Computed values

- reaction NiCp(NO)(g) + 4 SiH3Cl(g) → NiSi2(s) + 2 SiCl2(g) + 2 C2H2(g) + CO(g) + 5 H2(g) + NH3(g): ωB97M-V with measured sublimation enthalpies and rev-vdW-DF2's formation energy of the solid (remark: this method missed its lab check) reaction enthalpy at 298 K 1.75 eV
- reaction IrCl(CO)3(g) + 1/2 Zn(C2H5)2(g) → Ir(s) + 1/2 ZnCl2(g) + 1/2 C2H4(g) + 1/2 C2H6(g) + 3 CO(g): CCSD(T) with measured sublimation enthalpies reaction enthalpy at 298 K 0.54 eV
- reaction Co(EtCp)2(g) → Co(s) + 5/3 cyclo[C(CHCH3)CHCHCHCH](g) + 7/6 C2H4(g): ωB97M-V with measured sublimation enthalpies (remark: this method missed its lab check) reaction enthalpy at 298 K 1.57 eV
- reaction Mo(acac)3(g) + 6 O3(g) → Mo(s) + 9 CO2(g) + 6 CO(g) + 21/2 H2(g), acac: acetylacetonate: ωB97M(2) with measured sublimation enthalpies (remark: the same calculation in ωB97M-V missed its lab check) reaction enthalpy at 298 K -41.45 eV